Computed values

transition-state theory on HSE06-D3(BJ)//r²SCAN+rVV10 gives PCl3 adsorbed on Cl-passivated Si(100)-2×1 with each dimer atom bonded to one Cl (1.18 nm² supercell) (remark: not checked against measurements) a log10 of the rate constant of molecular desorption in s⁻¹ (150 °C) of 12.8.
transition-state theory on rev-vdW-DF2//r²SCAN+rVV10 gives tetrakis(dimethylamido)hafnium adsorbed on a full inhibitor layer of 1-hexyne (bound by BuCCH → C6H9* + ½ H2; 6.1 per nm²), less one molecule per cell, on Cu(111) (clean surface) (1.48 nm² supercell) (remark: not checked against measurements; the reference layer relaxed to a lower form; with estimated vibrations) a log10 of the rate constant of molecular desorption in s⁻¹ (150 °C) of 12.0.
transition-state theory on optB88-vdW//r²SCAN+rVV10 predicts that H2 adsorbed on a full inhibitor layer of trimethoxy(phenyl)silane (bound by SiPh(OMe)3 + H* → SiC8H11O2* + CH4O; 2.1 per nm²) on amorphous SiO2 with 4.1 OH per nm² (1.45 nm² cell) (remark: r2SCAN+rVV10 missed its lab check on layers' densities and losses; one patch of a glass that a learned potential made; the slab has a lower form) has a log10 of the rate constant of molecular desorption in s⁻¹ (150 °C) of 12.3, a log10 of the rate constant of molecular desorption in s⁻¹ (250 °C) of 12.2, a log10 of the rate constant of molecular desorption in s⁻¹ (350 °C) of 12.2 and a log10 of the rate constant of molecular desorption in s⁻¹ (450 °C) of 12.1.
transition-state theory on optB88-vdW//r²SCAN+rVV10 gives Mo(CO)6 adsorbed on a full inhibitor layer of 2,2,6,6-tetramethyl-3,5-heptanedione (enol) (bound by Hthd + OH* → C11H19O2* + H2O; 1.8 per nm²) on a-Al2O3 slab with 7.2 surface OH per nm² (1.11 nm² supercell) (remark: not checked against measurements; one patch of a glass that a learned potential made; the slab has a lower form; with estimated vibrations) a log10 of the rate constant of molecular desorption in s⁻¹ (150 °C) of 11.3, a log10 of the rate constant of molecular desorption in s⁻¹ (250 °C) of 12.3 and a log10 of the rate constant of molecular desorption in s⁻¹ (350 °C) of 12.9.